4H-SiC (P63mc) with V on 2.78% of the C sites (1.3×10²¹ cm⁻³), periodic array of neutral dopants, site beside 4 Si (hexagonal), at the undoped r2SCAN lattice, site symmetry m, no spin-orbit coupling by r²SCAN (remark: not checked against measurements; another form is close in energy, and other methods may prefer it) → calculated Ē(third-lowest majority-spin in-gap impurity band) − E$_{VBM}$ 1.47 eV, calculated bottom of the third-lowest majority-spin impurity band in the gap (above the valence band edge) 1.21 eV, calculated top of the third-lowest majority-spin impurity band in the gap (above the valence band edge) 1.61 eV, electron filling of the third-lowest in-gap impurity band in the majority-spin channel 100 %, share on V of the third-lowest majority-spin impurity band in the gap 69 %, share on V's neighbors of the third-lowest majority-spin impurity band in the gap 9 %